Computed values

| crystal | symmetry | system | functional | result |
|---|---|---|---|---|
| Ga2Ag2Se3S | C2 | neutral Ag vacancy (V_Ag), silver-rich environment | r²SCAN+rVV10 | formation energy 0.78 eV |
| CoP | Pnma | (011) surface | RPBE | adsorption energy of N by RPBE 1.35 eV |
| Li3Cr2P2O8F2 (001) | P-1 | - | r²SCAN+U | adsorption energy of H on an anion 0.94 eV |
| MgInGaO4 | Imma | - | hybrid DFT (HSE06) | formation energy -2.07 eV/atom |
| Cr4Sn3RuP8O32 | Cm | - | r²SCAN+U | theoretical band gap 0.00 eV |
| SnMgAg2Te4 | I-4 | - | DFT (r2SCAN) | shear modulus 13 GPa; Young's modulus 35 GPa |
| Bi4NaTe7 | P-3m1 | - | r²SCAN+rVV10 | magnetic moment 0.00 μB/atom |
| ludwigite-type Ni2CrO5B (001) | - | - | r²SCAN+U | surface energy 1.50 J/m2 |
| Ag3AsSe4 | Pmn21 | - | a fit to the RPA's screening (on r²SCAN's bands) | inverse range of the screening 1.22 Å⁻¹ |
| In3AlN4 | Cm | - | DFT (r2SCAN) | bulk modulus 154 GPa |
| Ge5Te6 (0001) | R-3m | - | r²SCAN+D4 | work function 4.88 eV |
| yttrium gallium garnet (Y3Ga5O12) | - | Ag interstitial (Ag_i) | the study of a defect (r²SCAN, against HSE06's band edges) | defect's formation energy in mid-gap, under the growth that favours it 4.95 eV; interstitial's formation energy in mid-gap, from its element 4.95 eV |